Computed values

non-crystalline ZrO₂, reaction Zr-O + HBr → Zr-Br + H-O of one molecule with one Zr-O bond, one typical reaction site, bond length 2.38 Å, first shell of the attacked Zr: 6 O, of the leaving O: 4 Zr at 86°, 92° and 92° to the bond by r²SCAN+rVV10 (remark: this method missed its lab check on reaction energies; a learned potential made the glass; other bonds change too; the search is unsure in glasses with a metal; the molecule falls apart with no barrier) → reaction energy (from the free gas and the empty glass, negative if favourable) 1.85 eV
hydroxylated m-HfO₂(001) surface at a bridging OH coverage of 7.6 nm⁻², band of the skeletal bend at Hf bonded to six O (mixed with the Mo-O stretch of O bonded to two Hf and Mo; skeletal bend at Mo bonded to Cl and five O; one mode per cell) at the reacting site before the step O-H* + O-MoO2Cl* → (O)2MoO2* + HCl (earlier: MoO2Cl2 binds at O-H and loses Cl as HCl), 1.1 nm² surface cell by PBEsol (remark: such values missed their lab check in r2SCAN+rVV10; less sure, as it couples to atoms that were held) → harmonic wavenumber 616 cm-1
zirconium(IV) carbide (ZrC) [#225], Co diffusing interstitially by RPBE on r²SCAN geometries (remark: not checked against measurements) → migration barrier (in all three dimensions) 0.61 eV, solution energy at the highest saddle (against bulk Co) 5.67 eV
gaseous Ru(PhEt), name: (ethylbenzene)ruthenium by binary-encounter-Bethe (BEB) theory on Hartree-Fock orbitals with an ωB97M-V threshold (remark: not checked against measurements) → electron-impact ionization rate coefficient (Maxwellian electrons, kT = 2 eV) 2.8e-15 m³/s, electron-impact ionization rate coefficient (Maxwellian electrons, kT = 3 eV) 1.3e-14 m³/s
surface reaction SiH₃CH₃(ads) → CH₃(ads) + SiH₃(ads) on Ni/Si-terminated NiSi(111) with preadsorbed Si at a coverage of 2.6 nm⁻², supercell area of 1.16 nm² by r²SCAN+rVV10//rev-vdW-DF2 (remark: the same calculation in rev-vdW-DF2 missed its lab check on clean surfaces' barriers; the clean surface was searched harder than the layer; it binds differently on the clean surface) → energy of the transition state less that on the clean surface, both relative to the gas 0.25 eV
interstitial H in the Si₃N₄/Si(111) interface region, 2.4 Å on the Si side of interface 2, coordinated by 1 Si at charge +1 and by 1 Si at charge -1 by TASK (remark: one site in one model; the same calculation in HSE06 missed its lab check) → effective correlation energy U (charge 0) -0.52 eV
reaction CoCp(CO)2* → Co(CO)2* + (Cp)* on Co/Si-terminated CoSi(100) precovered with 5.1 CH3 per nm², supercell area of 1.56 nm² by r²SCAN+rVV10//rev-vdW-DF2 (remark: the same calculation in rev-vdW-DF2 missed its lab check on clean surfaces' barriers; DFT didn't follow the whole path; the slab's lower magnetic state isn't used) → activation barrier from the adsorbed reactant 1.49 eV, energy of the transition state relative to the gas-phase reactant -0.38 eV
amorphous Ga-Zn-O with Ga:Zn = 1:1, O atom (bonded to 2 Ga and 1 Zn; 2.96 Å from the defect) at an O vacancy with one H 2.2 Å away (charge -1; as H on metal; the missing O was bonded to 1 Ga and 3 Zn; the metals nearest to the vacant site are Ga at 1.5 Å, Zn at 1.7 Å, Zn at 1.8 Å, Zn at 2.0 Å and Ga at 3.3 Å) by r2SCAN (remark: such values missed their lab check; a learned potential made the glass; metals trap two of the electrons; the sign means little, as η is near 1) → quadrupole coupling C_Q of ¹⁷O 4.86 MHz, field-gradient asymmetry η 0.92
CH3COOH adsorbed on clean ZrN(100), 0.73 intact molecules per nm² by r²SCAN+rVV10 (remark: at best metastable, as a reacted form is lower in r2SCAN+rVV10) → shortest bond from adsorbate C to surface Zr 2.41 Å, shortest bond from adsorbate O to surface Zr 2.07 Å, largest change in C-O bond length on adsorption 0.208 Å, largest change in C-H bond length on adsorption 0.017 Å, largest change in C-C bond length on adsorption 0.016 Å
a free-standing (110) film of 10 cation layers cut from zinc blende (F-43m) GaN, indexed on a 4.5 × 4.5 × 4.5 Å cell, 2×2 cell, with 3 H2O taken up on each face per 57 Å² cell by r²SCAN+rVV10 (remark: not checked against measurements; sensitive to the arrangement of H) → magnitude of the difference between its faces' vacuum levels 0.00 eV, change in ionisation energy from the bare film (from the bulk band edge, mean of both faces) -0.23 eV
WOCl₄ adsorption complex on fully NH-terminated TiN(111), the NH sitting in the following N layer positions, 1.08 intact molecules per nm² by r²SCAN+rVV10 (remark: an idealized termination) → shortest hydrogen bond (N-H···Cl, from the surface's H to the acceptor) 2.47 Å, largest change in W-Cl bond length on adsorption 0.075 Å, largest change in W-O bond length on adsorption -0.004 Å
Ti(CH₃CH(CH₃)O)4* → Ti(CH₃CH(CH₃)O)3* + CH₃CH(CH₃)O* on Si-terminated C54-TiSi₂(111) with 7.7 Cl nm⁻² preadsorbed, supercell area of 1.82 nm² by harmonic transition-state theory on RPBE//rev-vdW-DF2 (remark: the surface itself rearranges; the layer rearranges into a higher form than its reference, and a lower one may exist; may include a further rebuilding of the surface; any barrier to entering the layer is left out; may be too fast, as any rise to the separated fragments isn't counted) → log10 of the reaction probability per collision from the gas (300 °C, if the layer doesn't block it) -45.4
adsorbate-free β-Ga₂O₃(010), F atom (bonded to 2 Ga of the surface; one of 3 alike) of reacted NF3 (split into NO (with O from the slab, with no bond to the surface) and 3 × F (on Ga)), adsorbed at an areal density of 0.73/nm² by HSE06 ΔSCF on r²SCAN+rVV10 geometries (remark: its lab check passed, but had no case like this; the surface is metastable, as it has a lower form; other products may be lower) → core-level F 1s binding energy (from the vacuum level of the adsorbate-free surface, calibrated to one measured line) 691.13 eV
amorphous In-Ga-Zn oxide (In:Ga:Zn = 1:3:2), O atom (bonded to 3 Ga; 1.78 Å from the defect) at an O vacancy (charge +2; the missing O was bonded to 3 Ga; nearest metals Ga at 1.9 Å, Ga at 2.1 Å, Ga at 2.4 Å, Ga at 3.3 Å and Ga at 3.3 Å) by r2SCAN (remark: not checked against measurements; a learned potential made the glass; includes a lasting rearrangement of the glass; without the cell's charged background, about 0.2 eV higher per unit of positive charge; with the core hole its sign may differ) → initial-state O 1s binding-energy shift (relative to its element's mean in the defect-free film) 0.78 eV, initial-state O 1s binding-energy shift (relative to the same atom without the defect) 0.20 eV
Zr–N bond-breaking step in wet etching of surface-oxidized zirconium nitride by aqueous HF with H₃O⁺ (ZrF₃-NHZr(OH)₃ cluster), route starting with metal binding of the new group, in 1 M pre-associated etchant with 3 extra explicit solvent waters by LC-ωPBE-D3(BJ)/SMD//B3LYP-D4 (remark: this method missed its lab check; the metal has fewer neighbors than in many solids, so may react far more easily than its film; the metal may hold too few waters; ωB97M-V's barriers on metals are below measured ones; forms with a further bridge, which can be much lower, were left out) → Gibbs energy barrier at 25 °C (largest rise from the reactants or any minimum reached first) 53.9 kJ/mol, log10 of the Eyring rate per bond in s⁻¹ (25 °C, 1 mol/L of preassociated etchant) 3.3
carbon (C) [#227], oxygen replacing carbon at the Frank partial dislocation bordering an inserted extra plane, Burgers vector 1/3⟨111⟩, line along ⟨110⟩, fault plane (111), core structure: 5/7 ring, with every atom fourfold, one defect per 10.1 Å of line by dielectric-dependent r²SCAN hybrid on r²SCAN geometries (remark: the same calculation in r2SCAN missed its lab check in Si) → binding energy to the dislocation (positive if they attract, charge 0) 4.76 eV
free-standing brookite TiO₂(001) slab with 6 cation layers, planes indexed in a 9.2 Å × 5.4 Å × 5.1 Å cell, 3 O → 2 N exchanges at a coverage of 1 per 50 Å² cell on each face by one-shot HSE06 on r²SCAN+rVV10 orbitals and geometries (remark: not checked against measurements; one-shot gaps come out too wide in this compound; the k-mesh can miss a band edge) → electron affinity (mean of both faces) 3.88 eV, computed band gap (counting any surface states) 3.5 eV
CuAl [C2/m], interstitial N next to a vacancy of Cu, vacancy on the 4i Cu site whose nearest neighbor is Al at 2.49 Å, cell with β = 125° by r²SCAN + defect scattering theory (remark: not checked against measurements) → residual resistivity in the dilute limit (averaged over directions) 22.8 μΩ cm per at.%, residual resistivity in the dilute limit (along a) 27.1 μΩ cm per at.%, residual resistivity in the dilute limit (along b) 19.8 μΩ cm per at.%, residual resistivity in the dilute limit (along c) 20.0 μΩ cm per at.%
solid Mo(iPr-amd)(C3H7N)Cl3 (C3H7N has SMILES CC(C)[N-2]), molecular crystal, space group P21/c, 8 formula units per primitive cell, hypothetical packing copied from the W analogue, an ordered model of a disordered crystal by PBE0-D4//rev-vdW-DF2 (remark: the same calculation in rev-vdW-DF2 missed its lab check on differences between like compounds) → static sublimation energy (no vibrations) 118.4 kJ/mol, sublimation enthalpy at 298 K (estimated as the static energy minus 2RT) 113.4 kJ/mol, D4 dispersion part of the static sublimation energy 106.7 kJ/mol
conversion of surface-bound HCOOH to surface-bound CHOH and one O adatom on Ir(111) with acac preadsorbed at an areal density of 3.1 nm⁻², 1.61 nm² cell, acac: acetylacetonate by rev-vdW-DF2 (remark: this method missed its lab check on clean surfaces' barriers; the layer rearranges into a lower form than its reference; the layer has a lower arrangement that the search missed; counts from the reactant's rearranged layer; the top may be too high, as its layer is in a higher form than the reactant's; the search may have missed a lower arrangement of the layer) → activation barrier from the adsorbed reactant 1.77 eV, reverse activation barrier from the separately adsorbed products 0.58 eV
α-cristobalite SiO2(101) with 4.9 single silanols per nm², reaction O-AlMe2* + Me2NNH2 → O-AlMe(NHNMe2)* + CH4 (co-reactant's ligand exchange; following O-H* + AlMe3 → O-AlMe2* + CH4; the grafted Al is bonded to one O and one OH of the surface), 1.63 nm² cell by HSE06-D3(BJ)//r²SCAN+rVV10 with a ωB97M-V cluster correction (remark: not checked against measurements; includes a rearrangement of the surface) → adsorption energy before reaction (negative if bound) -1.14 eV
hafnon (hafnium(IV) silicate), Cu_Hf defect, charge 0, spin 3/2, about Cs symmetry, nucleus: Cu with 6 O at 1.98 to 2.18 Å, part of the defect and with the most spin by PBEsol on HSE06 geometries (remark: transition-metal guests' couplings missed their lab check; a lower, rearranged state exists; the ground state is unsure; the orbital term is left out, and may be large) → axial ⁶³Cu hyperfine coupling b (A∥ = a + 2b) 7.73 MHz
wurtzite ZnO with Cd on 8.33% of the cation sites, (0001) film at -2% biaxial strain, one quasi-random Zn44Cd4O48 cell, single domain by r2SCAN (remark: not checked against measurements) → elastic constant C11 203 GPa, elastic constant C12 132 GPa, elastic constant C13 121 GPa, elastic constant C33 248 GPa, elastic constant C44 31 GPa
the fourth transition state in the aqueous cleavage of the Si-Si bond of SiH(OH)2-SiH3 (a cluster model of silicon) by water (helped by NH3), 3 further explicit waters, etchant at 1 mol/L, associative path; at this point: H transfer by B3LYP-D4/C-PCM → Si-Si distance (bond to the leaving group) 4.107 Å, magnitude of the imaginary frequency 1063 cm-1